Zr in place of Ti at the 180° domain wall on (100) in tetragonal PbTiO3, with a and b clamped to SrTiO3, charge 0, defect at (0.5, 0.5, 0.5) of the non-polar parent's cell, one defect per 145 Å² of wall
functional: r²SCAN+rVV10
minimum Zr bond length at the lowest-energy domain-wall site: 2.02 Å
Zr Bader charge at the energetically favored wall site: 2.65 e
shortest bond length of Zr in the energetically favored domain: 1.96 Å
Q_B(Zr), lower-energy domain: 2.63 e

Zr_Ti at the 180° (100) domain wall in tetragonal BaTiO3, epitaxially strained to SrTiO3 (a and b fixed), charge state q = 0, defect at fractional coordinates (0.5, 0.5, 0.5) of the non-polar parent cell, one defect per 65 Å² of wall
functional: r²SCAN+rVV10
minimum Zr bond length at the lowest-energy domain-wall site: 2.03 Å
Zr Bader charge at the energetically favored wall site: 2.61 e
shortest bond length of Zr in the energetically favored domain: 2.03 Å
Q_B(Zr), lower-energy domain: 2.61 e

Zr dopant on the Hf site at the 180° (010) domain wall in orthorhombic Pca2_1 Hf0.5Zr0.5O2, sign change of the tetragonal order parameter at a locally Pbca wall, polar sheets in register, layer-by-layer cation order along c, charge 0 defect at (x, y, z) = (0, 0, 0) of the nonpolar parent cell, one every 53 Å² of wall
functional: r²SCAN+rVV10
minimum Zr bond length at the lowest-energy domain-wall site: 2.05 Å
Zr Bader charge at the energetically favored wall site: 2.69 e
shortest bond length of Zr in the energetically favored domain: 2.04 Å
Q_B(Zr), lower-energy domain: 2.69 e

Zr on the Al site at the 180° domain boundary on the (21-30) plane in wurtzite AlN, kinked IDB*, kink spacing 2½ cells, migrating by kink motion, charge state +1, one defect per 82 Å² of wall
functional: r²SCAN+rVV10
minimum Zr bond length at the lowest-energy domain-wall site: 2.02 Å
Zr Bader charge at the energetically favored wall site: 2.32 e
shortest bond length of Zr in the energetically favored domain: 2.03 Å
Q_B(Zr), lower-energy domain: 2.31 e